Computed values

We ran r2SCAN meta-GGA on CoBe8Ga [R3m, No. 160] and found that its crystallographic density D_x is 3.89 g cm⁻³, its energy above the convex hull of competing phases is 34 meV/atom, its E_coh is 3.88 eV atom⁻¹ and its DOS at E_F is 0.13 per eV per atom.
When Y2InN [Cmcm, No. 63] is calculated with r2SCAN meta-GGA, the average volume per atom is 21 Å³/atom.
We ran r²SCAN+U on Na2AgCu3O6 [P-1, No. 2] and found that its enthalpy of formation is -0.9 eV atom⁻¹.
We ran HSE06 hybrid DFT on ZnInNS [R3m] and found that its electron complexity factor (HSE06) is 0.9, its smallest principal electron effective mass (HSE06) is 0.14 m_e, its HSE06 electron effective mass along the heaviest direction is 0.14 m_e, its smallest HSE06 direct gap between the first and second conduction bands near the band edge is 1.82 eV, its assured Fermi surface complexity factor for electrons from HSE06 is 0.9 and its assured m*_DOS,e (HSE06) is 0.13 m_e.